Sc3Au2AlZn3 (Cm) was studied in r2SCAN, where its average bond length from Zn to its 3 closest atoms equals 2.546 Å and its average bond length from Al to its 3 closest atoms equals 2.548 Å.
Within r2SCAN, Ba2MgZnGe2 (C2/m) is found to have an average bond length from Zn to its 3 closest atoms of 2.604 Å and an average bond length from Mg to its 3 closest atoms of 2.687 Å.
Ba3ZnInGe2 (C2/c) was studied in r2SCAN, where its average bond length from Zn to its 3 closest atoms equals 2.607 Å and its average bond length from In to its 3 closest atoms equals 2.730 Å.
La4ZnCd2HgSi4 (C2) was studied in PBEsol, where its average bond length from Zn to its 3 closest atoms equals 2.394 Å and its average bond length from Hg to its 3 closest atoms equals 2.549 Å.